Calculated properties

Task: estimate the optB88-vdW//rev-vdW-DF2 result for the reaction Mo(CH2CHCH2)Cp(CO)2* → Mo(cyclo[CCHCHCHCH])(CH2CHCH2)(CO)2* + H* on Mo(110) precovered with 9.1 CO per nm² (1.75 nm² of surface per periodic cell) (remark: the same calculation in rev-vdW-DF2 missed its lab check on clean surfaces' barriers; the barrier may be far too high, as the path may not begin at the reactant's lowest pose; any barrier to entering the layer is left out).
Answer: apparent activation barrier, referenced to the gas-phase reactant -0.30 eV